At the TM level, a neutral selenium monovacancy (VSe) (next to 1 Hf and 2 Zr) in Hf3ZrS4Se4 in P2/m (relative to the pure elements, supercell of 24 atoms) (remark: doubtful: it includes the strain energy of another functional's geometry) shows an E_form of 3.64 eV. At the GGA-PBEsol level, a neutral gold monovacancy (v_Au) (site 2 of 4) in VAu6Cu in Pmmm (relative to the pure elements, supercell of 32 atoms) shows an E_form of 0.70 eV. According to r²SCAN, a neutral indium monovacancy (VIn) (site 1 of 8) in In8P4As3Sb in P3m1 (relative to the pure elements, supercell of 48 atoms) has an E_form of 4.43 eV. According to DFT-LDA, a neutral cadmium-on-arsenic antisite (CdAs) in cadmium tin arsenide in P-4m2 (relative to the pure elements, supercell of 32 atoms) (remark: doubtful) has an E_form of 1.16 eV.